DFT results

When a Rh_i center in Si (charge 0, spin 1/2, about C2v symmetry, nucleus: Si with 4 Si at 2.34 to 2.39 Å and 1 Rh at 2.50 Å, 2.5 Å from the atom with the most spin, mean of 2 alike) is calculated with r2SCAN on HSE06 geometries (remark: sensitive to the k-mesh), the net spin on the atom (in its Voronoi cell) is 0.054 electrons.